Simulation summary

When a surface Si atom (bonded to 3 N, and to C of the adsorbate; 0.2 Å below the adsorbate-free surface's top heavy atom) beside reacted SiMe2(NMe2)2 (split into C6H17N2Si (on N and Si) and H (on N)) on bare β-Si3N4(0001) (coverage 0.67 per nm²) is calculated with r²SCAN ΔSCF on r²SCAN+rVV10 geometries (remark: its lab check passed, but had no case like this; the surface is metastable, as it has a lower form; other products may be lower), the Si 2p3/2 BE (vs. E_vac of the adsorbate-free surface, one-point calibration to experiment) is 106.14 eV, the XPS chemical shift of Si 2p3/2 from the substrate component is -0.67 eV, the Si 2p3/2 CLS in the initial-state approximation, relative to the substrate peak is -0.60 eV and the Si 2p3/2 final-state shift vs. the substrate line is -0.07 eV.